DFT results

A C atom (in a molecule with no bond to the surface; bonded to 3 H and C; one of 2 alike) of intact adsorbed 3-hexyne on TMS-functionalized α-cristobalite SiO$_2$(101) with 2.4 O-TMS and 2.4 OH per nm² (coverage 0.61 per nm²) was studied in r2SCAN ΔSCF on r2SCAN+rVV10 geometries (remark: its lab check passed, but had no case like this; one of several forms of this termination; at best metastable, as a reacted form is lower), where its core-level C 1s binding energy (from the vacuum level of the adsorbate-free surface, calibrated to one measured line) equals 289.50 eV.
A C atom (in a molecule with no bond to the surface; bonded to 4 C; C-C 1.51 to 1.54 Å) of intact adsorbed 2,2,6,6-tetramethyl-3,5-heptanedione (enol) on hydroxylated α-Al$_2$O$_3$(0001) (15.3 bridging OH/nm²) (coverage 0.73 per nm²) was studied in PBEsol ΔSCF on r2SCAN+rVV10 geometries (remark: its lab check passed, but had no case like this), where its core-level C 1s binding energy (from the vacuum level of the adsorbate-free surface, calibrated to one measured line) equals 290.75 eV.
Within PBEsol ΔSCF on r2SCAN+rVV10 geometries, a C atom (in CHO2; bonded to H and 2 O) of reacted HCOOH (split into CHO2 (on Hf) and H (on O)) on a-HfO$_2$ (6.7 F/nm²) (coverage 0.84 per nm²) (remark: its lab check passed, but had no case like this; one small patch, and a learned potential made the glass; the surface is metastable, as it has a lower form; other products may be lower; less sure, as electrons probably drifted into a level that the hole pulls down) is found to have a core-level C 1s binding energy (from the vacuum level of the adsorbate-free surface, calibrated to one measured line) of 293.91 eV.